{"compound": "decomposition of adsorbed CH2CO to adsorbed CH2 and adsorbed CO on the Ir(100) surface", "method": "rev-vdW-DF2", "remark": "this method missed its lab check", "barrier height from the adsorbed reactant to the transition state [eV]": 0.55, "ETS − E(gas-phase reactant) [eV]": -1.84}
{"compound": "CH3OH* → CH3O* + H* on Rh(211) precovered with 1.7 hfac nm⁻²", "system": "1.78 nm² cell, hfac: hexafluoroacetylacetonate", "method": "RPBE//rev-vdW-DF2", "remark": "the layer has a lower arrangement that the search missed; the search may have missed a lower arrangement of the layer", "barrier height from the adsorbed reactant to the transition state [eV]": 1.03, "Ea of the reverse step, with the products adsorbed apart as the reference [eV]": 1.19}
{"compound": "reaction MoO2(acac)2* → MoO2(acac)* + acac* on Mo(110) precovered with 4.6 NH per nm²", "system": "1.75 nm² cell, acac: acetylacetonate", "method": "rev-vdW-DF2", "remark": "this method missed its lab check on clean surfaces' barriers; only an estimate, as no saddle converged", "barrier height from the adsorbed reactant to the transition state [eV]": 1.67, "ETS − E(gas-phase reactant) [eV]": -3.83, "ΔΔE_TS (covered − clean, each vs. gas phase) [eV]": 2.13}
{"compound": "reaction Cu(hfac)(vtms)* → Cu(CF3C(O)CC(CF3)O)(vtms)* + H* on Al/Cu-terminated θ-CuAl2(101)", "system": "hfac: hexafluoroacetylacetonate, vtms: vinyltrimethylsilane, SiC5H12", "method": "RPBE//rev-vdW-DF2", "remark": "a much lower path may exist", "barrier height from the adsorbed reactant to the transition state [eV]": 1.60, "ETS − E(gas-phase reactant) [eV]": 1.40}
{"compound": "reaction Ru(EtCp)2* → Ru(cyclo[C(CH2CH3)CCHCHCH])(EtCp)* + H* on Ru(10-15)", "method": "optB88-vdW//rev-vdW-DF2", "remark": "the same calculation in rev-vdW-DF2 missed its lab check; an adsorbate's ring lies on the surface, and has nearly left its metal; the barrier may be too low, as DFT didn't follow the whole path", "barrier height from the adsorbed reactant to the transition state [eV]": 0.45}